Simulation summary

| formula | space group | system | method | remark | effective mass of electrons [m_e] |
|---|---|---|---|---|---|
| MgSrO4 | C2, No. 5 | - | mBJ | doubtful | 2.26 |
| TiCl2 | Fmm2, No. 42 | +1% equibiaxial strain in (010) | LDA | doubtful | 1.00 |
| AlGaIn4As6 | Cm, No. 8 | - | r2SCAN+D3(BJ) | - | 0.03 |
| AgScSe2 | C2/m, No. 12 | - | r2SCAN | - | 0.84 |
| NiPt2Zr3Ge3 | P3m1, No. 156 | -0.5% equibiaxial strain in (11-20) | r2SCAN+SOC | doubtful | 1.21 |
| Ga3Ba3Si2SbO14 | P321, No. 150 | - | HSE06 | - | 0.44 |
| CdHgMg2Se4 | P3, No. 143 | - | MS0 | - | 0.12 |
| Pd2HfO6 | P-31m, No. 162 | - | vdW-DF | - | 0.53 |
| Hg6TeS3Se2 | - | 2D form, in-plane strain: +2.4%, biaxial | PBEsol | - | 0.21 |
| Rh3CoP4S4 | R3, No. 146 | - | HSE06 | doubtful | 0.62 |
| MnMgF6 | P312, No. 149 | - | mTASK | doubtful | 3.86 |
| C4H9PO4S | Pc, No. 7 | uniaxial strain ∥ [001]: +3% | r2SCAN+D3(BJ) | doubtful | 3.86 |